Calculated properties

Si, Cd on a lattice site (Cd_Si), charge -1, spin 1/2, about Cs symmetry, nucleus: Si with 4 Si at 2.36 Å, 5.84 Å from the atom with the most spin, mean of 2 alike
functional: PBEsol on HSE06 geometries
remark: sensitive to the k-mesh
spin density integrated over the atom's Voronoi cell: 0.014 electrons

Si₂N₂O (Cmc2₁, no. 36), F–H complex (F_O–Hᵢ), charge -1, spin 1/2, about Cs symmetry, nucleus: F with 2 Si at 1.90 to 1.94 Å, part of the defect, 1.9 Å from the atom with the most spin
functional: HSE06
remark: this charge is never the stable one
spin density integrated over the atom's Voronoi cell: 0.074 electrons
s contribution to the site's PAW-sphere spin magnetisation: 0.003 electrons
spin-up minus spin-down p occupation in the atom's PAW sphere: 0.053 electrons